Calculated properties

| crystal | symmetry | system | theory | remark | ΔE_sub [eV] |
|---|---|---|---|---|---|
| TiGeSi | No. 22 | Al substituting for Ge (Al_Ge), substitution level 1/12 | r2SCAN+D3(BJ)-ATM | doubtful: it includes the strain energy of another functional's geometry | 0.01 |
| MgAgSb | No. 119 | Te substituting for Sb (Te_Sb), +1.2% biaxial strain in the (001) plane, 1/8 doping | PET-OMat-S (machine-learned potential) | doubtful | -0.09 |